First-principles data

At the hybrid DFT (HSE06) level, a calcium dopant on an aluminum site complexed with a titanium dopant on an aluminum site in wurtzite aluminium nitride [P6$_3$mc, no. 186] (charge +1, spin 1/2, about C1 symmetry, nucleus: Al with 4 N at 1.86 to 1.94 Å, 1.94 Å from the atom with the most spin) shows a ²⁷Al quadrupolar coupling constant of 9.63 MHz, an asymmetry parameter of the electric-field-gradient (EFG) tensor of 0.29, a ∫(ρ↑ − ρ↓) dV over the atom's Voronoi cell of -0.001 electrons, a s-projected spin magnetization within the atom's PAW sphere of -0.002 electrons, a local p-channel spin population (PAW-sphere projection) of -0.005 electrons and an integrated d spin density inside the atomic PAW sphere of 0.003 electrons. According to DFT (r2SCAN), a carbon dopant on an oxygen site in monoclinic zirconium oxide [P2$_1$/c, no. 14] (on the O site with 3 Zr neighbours at a mean 2.09 Å, net spin 1 μB at charge +5 and 0 μB at charge +4, in a metastable form at charge +5) (remark: it has rearranged away from the named sites; one charge is never the lowest (negative U); from an extrapolated curve; such barriers missed their lab check, and real ones can be far lower) has a Marcus activation energy for electron capture by the defect in charge state +5 of 0.45 eV. According to PBEsol on r2SCAN+rVV10 geometries, a shorted metal-ferroelectric-metal structure of Pca2_1 ZrO$_2$(001) with Re(0001) as top and bottom electrodes (8 cation planes thick, hcp Re strained to fit the film, abrupt single-domain model, polarization counted from cubic fluorite) (remark: not checked against measurements; the electrode is strained by up to 6.0%) has a through-thickness electric field in the film (positive along P, negative against it) of 4.7 MV/cm. At the optB88-vdW//rev-vdW-DF2 level, the dissociation of adsorbed CH$_3$CHOH into adsorbed CH$_2$CHOH and H on Pt(111) (remark: not checked against measurements) shows a reaction energy at infinite separation of the adsorbed species of -0.05 eV. At the rev-vdW-DF2 level, the reaction Pt(CH2CHCH2)2* → Pt(CH2CHCH2)(CH2CHCH)* + H* on Si-terminated PtSi(011) (axes b < a < c) precovered with 5.7 I per nm² (1.58 nm² cell) (remark: this method missed its lab check on clean surfaces' barriers; only an estimate, as no saddle converged) shows an E$_a$,app (from the gas-phase reactant) of 0.32 eV and an E$_{TS}$(covered) − E$_{TS}$(clean), both relative to the gas phase of 3.23 eV. At the harmonic transition-state theory on optB88-vdW//rev-vdW-DF2 level, the elementary step Ti(CH$_3$)Cl$_3$* → Ti(CH$_2$)Cl$_3$* + H* on Al$_3$Ti(110) (Al termination) with C$_2$H$_5$ pre-adsorbed at 5.7 per nm² (1.4 nm² cell) (remark: the same calculation in rev-vdW-DF2 missed its lab check on clean surfaces' barriers; an adsorbed state may be short-lived; the layer rearranges into a higher form than its reference, and a lower one may exist; a lower path may have been missed; may be too fast, as any rise to the separated fragments isn't counted) shows a log10 of the forward rate constant in s⁻¹ at 200 °C of -9.2, a log10 of the forward rate constant in s⁻¹ at 300 °C of -5.5 and a log10 of the forward rate constant in s⁻¹ at 400 °C of -2.9. According to ωB97M-V//ωB97X-D3(BJ), the reaction MoO$_2$F$_2$(g) + Si$_2$Cl$_6$(g) → MoO$_2$(SiCl$_3$)F(g) + SiCl$_3$F(g) (remark: not checked against measurements; a species has a lower, rearranged form) has a ΔH of reaction at 298 K of -30.6 kJ mol⁻¹, a free enthalpy of reaction Δ$_r$G at 100 °C and 1 bar of -37.3 kJ mol⁻¹, a free enthalpy of reaction Δ$_r$G at 200 °C and 1 bar of -39.1 kJ mol⁻¹, a free enthalpy of reaction Δ$_r$G at 300 °C and 1 bar of -40.9 kJ mol⁻¹ and a free enthalpy of reaction Δ$_r$G at 400 °C and 1 bar of -42.7 kJ mol⁻¹. According to PBE0-D3(BJ)/SMD//B3LYP-D4, the aqueous oxidation of the Si-C bond of Si(OH)F2-CH3 (a cluster model of a low-k organosilicate) by H2O2 with F⁻ (3 further explicit waters, etchant at 1 mol/L, its parts already together, multistep oxidation) (remark: this method missed its lab check) has a Gibbs energy of activation at 25 °C taken as the largest increase from the reactants or any preceding minimum of 111.5 kJ mol⁻¹ and a common logarithm of the transition-state theory (TST) rate per bond per second with 1 molar pre-associated etchant at 25 °C of -6.7. At the r2SCAN+rVV10 level, the band of the umbrella of GeH3 bonded to Ge (one mode per cell) at the reacting site after the step Ge2H6(g) → Ge2H5* + H* (at the two atoms of one dimer (bare Si and bare Ge)) on H/Si(001)-(2×1) (fully covered apart from the reacting sites) (2.4 nm² cell) (remark: the product may have lower forms) shows an ω$_{harm}$ of 785 cm^-1 and a harmonic vibrational frequency upon H-to-D isotopic substitution of 562 cm^-1. According to ωB97M-V//ωB97X-D3(BJ) (ωB97X-V for some structures), the ligand redistribution WHCl$_5$(g) + BH$_3$(g) → WH$_2$Cl$_4$(g) + BH$_2$Cl(g) has an Eckart tunneling correction factor for the highest transition state at 100 °C of 1, an Eckart tunneling correction factor for the highest transition state at 200 °C of 1, an Eckart tunneling correction factor for the highest transition state at 300 °C of 1 and an Eckart tunneling correction factor for the highest transition state at 400 °C of 1. According to HSE06 (partly with r2SCAN force constants) + T-matrix and Boltzmann transport, Ti on Ga's site in zinc-blende GaAs [F-43m] (charge -1, 2 unpaired electrons, no free-carrier scattering, 1e20 defects/cm³) (remark: the same calculation in r2SCAN missed its lab check on dopants that give free carriers; leaves out scattering by the defect's spin or reorientation; from a small supercell, whose images affect the defect strongly) has an average phonon-defect scattering rate at 0.5 THz due to the mass difference only of 0.0010 ns⁻¹, an average phonon-defect scattering rate at 1 THz due to the mass difference only of 0.019 ns⁻¹, an average phonon-defect scattering rate at 1.5 THz due to the mass difference only of 0.13 ns⁻¹, an average phonon-defect scattering rate at 2 THz due to the mass difference only of 0.94 ns⁻¹, an average phonon-defect scattering rate at 3 THz due to the mass difference only of 5.6 ns⁻¹ and an average phonon-defect scattering rate at 4 THz due to the mass difference only of 0.87 ns⁻¹. According to HSE06 ΔSCF on r2SCAN geometries, a hydroxyl's O at an O vacancy holding two H (charge +2) in amorphous In-Ga-O with In:Ga = 1:1 (remark: a learned potential made the glass; without the cell's charged background, about 0.2 eV higher per unit of positive charge; some sites aren't minima in HSE06) has a mean shift in O 1s core-electron binding energy (ΔCEBE) across 8 sites, measured from the oxygen average in the defect-free film of 1.49 eV, a minimum ΔE$_B$(O 1s) over 8 sites, referenced to the mean for O in the defect-free film of 1.16 eV and an O 1s binding energy minus its mean over O atoms in the defect-free film, highest of 8 sites of 1.68 eV. According to TASK, oxygen interstitial near the heterointerface of an amorphous HfO$_2$ film on amorphous In$_3$GaZn$_2$O$_8$ (1.0 Å into the amorphous HfO2 from interface 1, bonded to 2 Hf + 1 O + 1 Zn at charge +2, bonded to 1 Hf + 1 In + 1 Zn at charge -2) (remark: one site in one model; one charge is only metastable; the glass itself may hold the carrier; includes a wider rearrangement of the stack; the defect moves or rebonds away from this site; not converged with the cell's size; the same calculation in HSE06 missed its lab check) has a thermodynamic transition level ε(+2/+1) relative to the valence band maximum of amorphous In$_3$GaZn$_2$O$_8$ of -0.91 eV. At the DFT (r2SCAN) level, Hf on Si's site next to O on N's site in β-Si3N4 [P63/m] (in its lowest form at each charge) (remark: not checked against measurements) shows a defect relaxation volume in charge state +1 at E$_F$ = E$_{VBM}$ of 10.3 Å^3, a relaxation volume in charge state +1 with the Fermi level at the conduction band minimum of 12.6 Å^3, a sensitivity of the defect formation energy to biaxial tensile strain in the (001) plane, charge state +1, electron chemical potential at the VBM of -234 meV/%, a strain sensitivity of the defect formation energy under [100] uniaxial tensile stress, signed minimum over orientations (q = +1, Fermi level at VBM) of -149 meV/% and a maximum strain derivative of the defect formation energy over orientations, uniaxial tension along [100], charge state +1, Fermi level at the VBM of -4 meV/%. At the DFT (r2SCAN) level, an O atom (bonded to 2 In, 1 Ga and 1 Zn; 3.49 Å from the defect) at interstitial H (charge -1; as a hydroxyl; nearest metals Ga at 2.6 Å, In at 2.7 Å, In at 2.7 Å, Zn at 2.8 Å and Zn at 2.8 Å) in amorphous multicomponent oxide with In, Ga and Zn cations in a mole ratio of 3:1:2 (remark: not checked against measurements; a learned potential made the glass; metals trap two of the electrons, and in HSE06 such forms are almost never as stable as charge +1; includes a lasting rearrangement of the glass; without the cell's charged background, about 0.2 eV higher per unit of positive charge; with the core hole its sign may differ) shows an O 1s binding energy shift in the initial-state approximation, relative to the O mean in the pristine film of 0.03 eV and an initial-state O 1s core-level shift (CLS) from the same atom's binding energy in the pristine structure of -0.16 eV. According to PBEsol on HSE06 geometries, vanadium (V, which isn't a vacancy) on Ge's site in diamond-cubic Ge [Fd-3m] (at the measured lattice, charge -1, spin 1, about Td symmetry, nucleus: Ge with 4 Ge at 2.44 to 2.45 Å, 4.02 Å from the atom with the most spin, mean of 12 alike) has a ∫(ρ↑ − ρ↓) dV over the atom's Voronoi cell of 0.003 electrons. At the DFT (r2SCAN) level, an O atom (bonded to 1 In and 2 Ga; 2.90 Å from the defect) at an O vacancy holding one H (charge +1; as H on metal; the missing O was bonded to 1 In and 2 Ga; nearest metals Ga at 1.8 Å, In at 2.3 Å, Ga at 3.0 Å, Ga at 3.6 Å and Ga at 3.7 Å) in amorphous In-Ga-O with In:Ga = 1:5 (remark: not checked against measurements; a learned potential made the glass; includes a lasting rearrangement of the glass; without the cell's charged background, about 0.2 eV higher per unit of positive charge; with the core hole its sign may differ) shows an O 1s binding energy shift in the initial-state approximation, relative to the O mean in the pristine film of -0.14 eV and an initial-state O 1s core-level shift (CLS) from the same atom's binding energy in the pristine structure of 0.06 eV. At the RPBE//r2SCAN+rVV10 level, the reaction PH3(g) → PH2* + H* (dissociative adsorption; PH2 goes to the Ga atom and H to the Sb atom) at two bonded surface atoms (bare Ga and bare Sb) on bare GaSb(110) surface (1.58 nm² cell) (remark: not checked against measurements) shows an E$_{ads}$ before reaction (negative = bound) of -0.19 eV, a reaction energy ΔE, separated reactants → product of 0.51 eV and a best-site reaction energy, separated reactants to product (best of the sites found) of 0.17 eV. According to r2SCAN on HSE06 geometries, a cadmium dopant on a gallium site complexed with a magnesium dopant on a gallium site in wurtzite gallium(III) nitride [P6$_3$mc, no. 186] (charge 0, spin 1, about Cs symmetry, nucleus: Ga with 4 N at 1.90 to 1.95 Å, 3.98 Å from the atom with the most spin, mean of 2 alike) (remark: the isotropic part lacks core polarization; in a test radical the isotropic part was over 25% off the all-electron value) has an isotropic hf interaction constant a of ⁶⁹Ga of -35.3 MHz and a b(⁶⁹Ga) (axial hf term, A∥ = a + 2b) of 1.00 MHz. According to ωB97M-V/SMD//B3LYP-D4, Ge–O bond cleavage in Ge(SiH$_3$)$_3$-OH (a cluster model of SiGe) by HCl in aqueous solution (3 further explicit waters, etchant at 1 mol/L, its parts already together, associative path) (remark: this method missed its lab check; the change with temperature is unreliable) has a Gibbs energy of activation at 80 °C taken as the largest increase from the reactants or any preceding minimum of 26.5 kJ mol⁻¹ and a common logarithm of the transition-state theory (TST) rate per bond per second with 1 molar pre-associated etchant at 80 °C of 8.9. According to r2SCAN with a full core hole, an O atom (neighbours In at 2.07 Å (which has 5 O), In at 2.13 Å (6 O), In at 2.15 Å (5 O)) in low-density a-InGaZnO$_4$ (ρ = 5.24 g/cm³) (defect-free, quenched sample 6, 1 eV broadening, energy scale calibrated to ZnO's measured peak) (remark: such values missed their lab check; a learned potential made the glass) has a photon energy at which the O K-edge absorption cross section first reaches 0.25 Mb of 531.05 eV, a centroid energy of the O K-edge absorption spectrum between 528 and 548 eV of 538.28 eV, an energy of the 1st of 5 peaks in the oxygen K-edge X-ray absorption spectrum of 532.5 eV, an E$_{peak}$ (O K-edge XAS, 2nd of 5 peaks) of 534.6 eV, an E$_{peak}$ (O K-edge absorption, peak 3 of 5) of 537.8 eV and an E$_{peak}$ (O K-edge XAS, peak 4 of 5) of 540.1 eV. According to DFT (r2SCAN), oxygen interstitial near the heterointerface of an amorphous Al$_2$O$_3$ film on amorphous In$_3$GaZn$_2$O$_8$ (0.3 Å into the amorphous Al2O3 from interface 1, bonded to 3 Al at charge 0, bonded to 3 Al + 1 In at charge -2, Fermi level at the VBM of amorphous In3GaZn2O8, against O2 molecules) (remark: one site in one model; the defect moves or rebonds away from this site; its depth differs with its charge; not checked against measurements) has a defect formation energy in charge state -1 of 2.13 eV. At the harmonic transition-state theory on r2SCAN+rVV10//rev-vdW-DF2 level, MoCl$_4$(ads) → MoCl$_3$(ads) + Cl(ads) on Mo(321) at an O precoverage of 10.8 nm⁻² (1.11 nm² cell) (remark: the same calculation in rev-vdW-DF2 missed its lab check on clean surfaces' barriers; the layer rearranges into a higher form than its reference, and a lower one may exist; it may split as it lands; may be too fast, as any rise to the separated fragments isn't counted) shows a log10 of the forward rate constant in s⁻¹ at 200 °C of 8.5, a log10 of the forward rate constant in s⁻¹ at 300 °C of 9.3 and a log10 of the forward rate constant in s⁻¹ at 400 °C of 9.8. At the PBEsol on rescaled r2SCAN geometries level, a free-standing 2.95 nm thick (110) film of TiAl [P4/mmm] (indices of the four-atom cell, 21 atomic layers, both faces Al-terminated, 300 K, current along [1-10]) (remark: not checked against measurements; functionals differ widely on its moments) shows a Sharvin conductance per unit width with E$_F$ shifted by -0.2 eV of 29.1 G₀/nm, a Sharvin conductance per unit width with E$_F$ shifted by -0.1 eV of 29.2 G₀/nm, a Sharvin conductance per unit width with E$_F$ shifted by +0.1 eV of 28.3 G₀/nm and a Sharvin conductance per unit width with E$_F$ shifted by +0.2 eV of 28.2 G₀/nm. At the DFT (r2SCAN) level, cubic SrTiO$_3$ (Pm-3m) containing 6.2×10²⁰ cm⁻³ substitutional Y on Sr sites (3.7% site fraction) (periodic array of neutral dopants, at the undoped r2SCAN lattice, no spin-orbit coupling) (remark: not checked against measurements; forms that distort the whole host were lower) shows a ratio of doped to pristine band group velocity at the Fermi level, with supercell folding corrected for of 0.98, an unfolded spectral weight at the Fermi level of 100 %, a site-projected band weight on Y (Fermi surface) of 0.2 % and a host band weight on the substitution site before doping (at the Fermi surface) of 0.1 %. According to PBE0-D3(BJ)/SMD//B3LYP-D4, the aqueous cleavage of the Si-O bond of SiF3-OSi(OH)3 (a cluster model of SiO2) by HF (1 further explicit water, etchant at 1 mol/L, an alternative to the lowest path found, associative path) (remark: this method missed its lab check; a structure keeps a stray imaginary mode) has a Gibbs energy of activation at 25 °C taken as the largest increase from the reactants or any preceding minimum of 52.5 kJ mol⁻¹. At the RPBE on r2SCAN+rVV10 geometries level, a shorted capacitor of wurtzite Al0.67Sc0.33N (0001) on Pt(111) and under Nb-ended NbN(111) (8 cation planes thick, ordered alloy with zigzag chains of the rarer cation, fcc Pt and rock-salt NbN strained to fit the film, abrupt single-domain model, at the bottom electrode) (remark: the same calculation in r2SCAN+rVV10 missed its lab check; the top electrode is strained by up to 5.0%; a band edge is near the Fermi level in r2SCAN+rVV10, so carriers may spill into the film; includes any change in the interface's bonding) shows an electron barrier with polarization pointing away from the electrode minus that with it pointing toward the electrode of -0.62 eV. According to PBEsol on HSE06 geometries, a sulfur dopant on an oxygen site complexed with a zirconium dopant on a silicon site in quartz (silicon dioxide) [P3$_2$21, no. 154] (charge +3, spin 1/2, about C1 symmetry, nucleus: O with 2 Si at 1.62 to 1.63 Å, 2.77 Å from the atom with the most spin) has an isotropic hyperfine parameter a for ¹⁷O of -17.7 MHz, an anisotropic ¹⁷O hyperfine coupling constant b (A∥ = a + 2b) of -7.61 MHz, a ¹⁷O nuclear quadrupole coupling e²Qq/h of -4.90 MHz and a ∫(ρ↑ − ρ↓) dV over the atom's Voronoi cell of 0.051 electrons. According to optB88-vdW//rev-vdW-DF2, the dissociation of adsorbed CH$_3$OH into CH$_3$O* and H* on Ir(211) bearing 1.6 hexafluoroacetylacetonate per nm² (1.82 nm² cell, hfac: hexafluoroacetylacetonate) (remark: the same calculation in rev-vdW-DF2 missed its lab check on clean surfaces' barriers) has an activation energy (E$_a$) relative to the adsorbed reactant state of 0.90 eV and an activation barrier for the back reaction starting from separately adsorbed products of 1.16 eV. At the PBEsol ΔSCF on r2SCAN+rVV10 geometries level, a C atom (bonded to 3 H and C; one of 2 alike) of intact adsorbed SiH3(NEt2) on hydroxylated monoclinic HfO2(-111), with 2.3 terminal OH and 2.3 bridging OH per nm² (coverage 0.76 per nm²) (remark: not checked against measurements) shows a core-level C 1s binding-energy shift (relative to C bonded to 3 H and C in gaseous SiH3(NEt2)) of -0.99 eV. At the DFT (r2SCAN) level, a carbon dopant on a copper site in dicopper oxide [Pn$\bar{3}$m, no. 224] shows a Bader charge of the C atom in charge state -1 of 1.09 e. At the HSE06 on r2SCAN+rVV10 cells level, amorphous Si2N2O (remark: a learned potential made the glass) shows a computed E$_{gap}$ with localized tail states counted of 4.68 eV.